DFT results

zinc-blende GaAs in F-43m, Co on Ga's site, charge -1, spin 3/2, about Td symmetry, nucleus: Ga with 4 As at 2.45 to 2.46 Å, 8.01 Å from the atom with the most spin, mean of 12 alike | hybrid DFT (HSE06) (remark: the isotropic part lacks core polarization) | isotropic hf interaction constant a of ⁶⁹Ga 2.77 MHz | ⁶⁹Ga anisotropic hyperfine parameter b (A∥ = a + 2b) 0.16 MHz